1. NiIrY2 in No. 11, (010) facet, film 4.1 angstroms in thickness: HISS+SOC (remark: doubtful) D(E) averaged from about 0.2 eV below to about 0.2 eV above EF 0.641 states/eV per atom